Computed values

formula & symmetry & case & functional & remark & result \\
\hline
zinc-blende gallium monoarsenide & F$\bar{4}$3m, No. 216 & Hf$_{Ga}$, charge 0, spin 1/2, about D2 symmetry, nucleus: Ga with 4 As at 2.44 to 2.46 Å, 4.07 Å from the atom with the most spin, mean of 4 alike & DD-PBE0 on HSE06 geometries & - & net spin on the atom (in its Voronoi cell) 0.021 electrons \\
diamond cubic Si & Fd-3m & B on Si's site next to Se on Si's site, charge 0, spin 1/2, about Cs symmetry, nucleus: Si with 4 Si at 2.36 to 2.37 Å, 5.87 Å from the atom with the most spin, mean of 2 alike & DD-PBE0 on HSE06 geometries & probably depends on the cell's size & net spin on the atom (in its Voronoi cell) 0.006 electrons \\
alpha-aluminum(III) oxide & - & Y$_{Al}$–Zr$_{Al}$ center, charge 0, spin 1/2, about C3 symmetry, nucleus: Y with 6 O at 2.08 to 2.28 Å, part of the defect, 2.86 Å from the atom with the most spin & HSE06 & - & net spin on the atom (in its Voronoi cell) 0.102 electrons; net s spin on the atom (in its PAW sphere) 0.003 electrons; net p spin on the atom (in its PAW sphere) 0.007 electrons; net d spin on the atom (in its PAW sphere) 0.111 electrons; net f spin on the atom (in its PAW sphere) 0.012 electrons \\
hexagonal lanthanum sesquioxide & - & Ge$_{La}$, charge -2, spin 1/2, about C1 symmetry, nucleus: Ge with 2 O at 1.94 to 1.98 Å and 1 La at 3.25 Å, part of the defect and with the most spin & DD-PBE0 on HSE06 geometries & this charge is never the stable one & net spin on the atom (in its Voronoi cell) 0.492 electrons \\
wurtzite gallium mononitride & P6$_{3}$mc, No. 186 & Rh$_{i}$, charge +2, spin 1/2, about Cs symmetry, nucleus: Rh with 6 N at 2.15 to 2.41 Å and 6 Ga at 2.29 to 2.72 Å, part of the defect and with the most spin & HSE06 & - & net spin on the atom (in its Voronoi cell) 0.667 electrons; net s spin on the atom (in its PAW sphere) 0.003 electrons; net p spin on the atom (in its PAW sphere) -0.002 electrons; net d spin on the atom (in its PAW sphere) 0.662 electrons \\
monoclinic HfO2 & P21/c & Ti on Hf's site next to interstitial N, charge +2, spin 1/2, about C1 symmetry, nucleus: Hf with 7 O at 2.03 to 2.29 Å and 1 N at 2.93 Å, 2.93 Å from the atom with the most spin & PBEsol on HSE06 geometries & - & net spin on the atom (in its Voronoi cell) 0.010 electrons \\
HfZrO$_{4}$ (hafnium zirconate) & Pc, No. 7 & Ga$_{Hf}$–V$_{O}$ center, polar orthorhombic phase, Hf and Zr in alternate (001) planes, charge 0, spin 1/2, on the O site with 2 Hf and 1 Zr at a mean 2.11 Å, about C1 symmetry, nucleus: Hf with 6 O at 2.00 to 2.23 Å, 3.97 Å from the atom with the most spin & PBEsol on HSE06 geometries & this charge is never the stable one & net spin on the atom (in its Voronoi cell) 0.053 electrons \\
cubic yttrium sesquioxide & - & Hf$_{Y}$–V$_{Y}$ center, charge -1, spin 1/2, on the Y site with 6 O at a mean 2.28 Å and the Y site with 6 O at a mean 2.28 Å, about C1 symmetry, nucleus: Y with 6 O at 2.11 to 2.40 Å, 2.4 Å from the atom with the most spin & r2SCAN on HSE06 geometries & this charge is never the stable one & net spin on the atom (in its Voronoi cell) -0.007 electrons \\
rutile tin(IV) oxide & - & N$_{O}$–N$_{O}$ center, charge +2, spin 1, about C1 symmetry, nucleus: Sn with 4 O at 1.94 to 2.08 Å and 2 N at 2.12 to 2.41 Å, 2.12 Å from the atom with the most spin & HSE06 & - & net spin on the atom (in its Voronoi cell) 0.027 electrons; net s spin on the atom (in its PAW sphere) 0.005 electrons; net p spin on the atom (in its PAW sphere) 0.007 electrons; net d spin on the atom (in its PAW sphere) 0.025 electrons; net f spin on the atom (in its PAW sphere) 0.007 electrons \\
hafnon (hafnium(IV) silicate) & - & Sc$_{Hf}$, charge 0, spin 1/2, about C1 symmetry, nucleus: Si with 4 O at 1.59 to 1.67 Å, 1.67 Å from the atom with the most spin & DD-PBE0 on HSE06 geometries & a lower, rearranged state exists & net spin on the atom (in its Voronoi cell) -0.011 electrons \\
MgO & Fm-3m & Li on Mg's site next to Ti on Mg's site, charge 0, spin 1/2, about Cs symmetry, nucleus: Ti with 6 O at 1.97 to 2.13 Å, part of the defect and with the most spin & DD-PBE0 on HSE06 geometries & - & net spin on the atom (in its Voronoi cell) 0.895 electrons \\
germanium-I & - & Mn$_{i}$, at the measured lattice, charge +2, spin 5/2, about Td symmetry, nucleus: Ge with 4 Ge at 2.44 to 2.45 Å, 5.02 Å from the atom with the most spin, mean of 4 alike & HSE06 & - & net spin on the atom (in its Voronoi cell) 0.015 electrons; net s spin on the atom (in its PAW sphere) 0.002 electrons; net p spin on the atom (in its PAW sphere) 0.007 electrons; net d spin on the atom (in its PAW sphere) 0.001 electrons \\